First-principles data

| formula | space group | system | method | remark | result |
|---|---|---|---|---|---|
| SnCdSbAs | #24 | conduction-band electrons | HSE06 + SOC | - | Seebeck coefficient at 900 K (doping 1e+18 per cm³) -73 μV/K; Seebeck coefficient at 900 K (doping 1e+19 per cm³) -115 μV/K |
| ScAsS$_{3}$ | #62 | - | r2SCAN+rVV10 | without LO-TO splitting | highest zone-center phonon 388 cm-1 |